Computed values

| compound | functional | remark | thermopower at 300 K [μV/K] |
|---|---|---|---|
| a-La0.44Ca0.3Ti0.26 | DFT-r2SCAN | a learned potential made the glass; the alloy has partly unmixed; not converged | 0.2 |
| amorphous Ti47Zr27Al26 | DFT-r2SCAN | a learned potential made the glass; some cells are partly ordered; not converged | 2.2 |
| a-Mo0.72Ti0.16Y0.12 | DFT-r2SCAN | a learned potential made the glass; some cells are partly ordered; not converged | 0.1 |
| amorphous Ti46P24Ta15Zr15 | DFT-r2SCAN | a learned potential made the glass; not converged | 0.7 |
| a-Cu0.46Zr0.46Al0.08 | DFT-r2SCAN | a learned potential made the glass; not converged | 0.5 |
| a-Ta-C (30 at.% C, balance Ta) | DFT-r2SCAN | a learned potential made the glass; not converged | -0.9 |
| a-Ta0.62Cu0.38 | DFT-r2SCAN | a learned potential made the glass; some cells are partly ordered; not converged | 2.8 |
| a-Cr-Al-C (25 at.% Al and 25 at.% C, balance Cr) | DFT-r2SCAN | a learned potential made the glass; not converged | -0.2 |
| a-Ni0.65Ti0.35 | DFT-r2SCAN | a learned potential made the glass; some cells are partly ordered; not converged | 4.1 |
| a-Zr0.32Cu0.31Ta0.19P0.18 | DFT-r2SCAN | a learned potential made the glass; not converged | 0.9 |
| a-Ti0.43Zr0.3Si0.27 | DFT-r2SCAN | a learned potential made the glass; not converged | 2.0 |
| amorphous Ni52Ir39Ta9 | DFT-r2SCAN | a learned potential made the glass; some cells are partly ordered; not converged | 2.0 |
| a-W-Ir-Au (40 at.% Ir and 10 at.% Au, balance W) | DFT-r2SCAN | a learned potential made the glass; some cells are partly ordered; not converged | 3.7 |
| a-Ni0.67Ir0.22Ta0.11 | DFT-r2SCAN | a learned potential made the glass; some cells are partly ordered; not converged | 2.8 |
| a-Zr0.525Cu0.179Ni0.146Al0.1Ti0.05 | DFT-r2SCAN | a learned potential made the glass; not converged | 2.8 |
| amorphous Ti59Ta33Ni8 | DFT-r2SCAN | a learned potential made the glass; some cells are partly ordered; not converged | 4.0 |
| amorphous Zr70Cu30 | DFT-r2SCAN | a learned potential made the glass; not converged | 1.8 |
| a-Zr-Cu (50 at.% Cu, balance Zr) | DFT-r2SCAN | a learned potential made the glass; not converged | 3.8 |
| non-crystalline W0.67P0.05N0.28 | DFT-r2SCAN | a learned potential made the glass; not converged | -2.1 |
| a-W0.55Ta0.05B0.4 | DFT-r2SCAN | a learned potential made the glass; not converged | -5.4 |
| a-Zr0.63Al0.22Cu0.15 | DFT-r2SCAN | a learned potential made the glass; not converged | 1.2 |
| amorphous W76Mo24 | DFT-r2SCAN | a learned potential made the glass; some cells are partly ordered; not converged | -2.2 |
| non-crystalline Mo-Si (40 at.% Si, balance Mo) | DFT-r2SCAN | a learned potential made the glass; not converged | 0.9 |
| a-W0.79Si0.21 | DFT-r2SCAN | a learned potential made the glass; some cells are partly ordered; not converged | -0.2 |